When a Ga vacancy with added H near the interface of amorphous HfO2 on amorphous InGaZnO4 (z = 1.0 Å into amorphous InGaZnO4, with z = 0 at interface 1) is calculated with TASK (remark: one site in one model; a metastable level in HSE06; the glass itself may hold the carrier; includes a wider rearrangement of the stack; the same calculation in HSE06 missed its lab check), the (0/-1) charge transition level above the a-InGaZnO4 VBM is 2.10 eV.
When near-interfacial V_O defect with one N atom added, a-SiO2 on a-InGaZnO4 (z = 5.6 Å into amorphous SiO2, with z = 0 at interface 1) is calculated with HSE06 hybrid DFT (remark: one site in one model; includes a wider rearrangement of the stack; an unsure charge correction; this method missed its lab check), the (+3/+2) charge transition level above the a-InGaZnO4 VBM is 1.09 eV.